DFT results

rev-vdW-DF2//r²SCAN+rVV10 gives an inhibitor layer of aniline (bound by aniline + OH* → C6H6N* + H2O) on hydroxylated (0001) surface of wurtzite ZnO with 5.6 bridging OH groups per nm² (1.44 nm² supercell) (remark: r2SCAN+rVV10 missed its lab check on layers' densities and losses; the full layer is unfavourable at 200 °C and 100 Pa) an areal density at saturation (limit: no sites left, or further molecules bound more than 0.8 eV less strongly than the first) of 4.9 molecules per nm².

PBEsol ΔSCF on r²SCAN+rVV10 geometries gives a surface Ru atom (bonded to H and 9 Ru, and to B of the adsorbate; 0.1 Å above the adsorbate-free surface's top heavy atom; one of 3 alike) beside reacted B2H6 (split into B2H5 (on Ru) and H (on Ru)) on pristine ruthenium (0001) substrate (adsorbate coverage of 0.99 per nm²) (remark: its lab check passed, but had no case like this; other products may be lower) a Ru 3d5/2 core-electron binding energy (CEBE) from EF on a scale anchored to one measured line of 279.82 eV and a Ru 3d5/2 core-level shift with respect to the substrate line of -0.17 eV.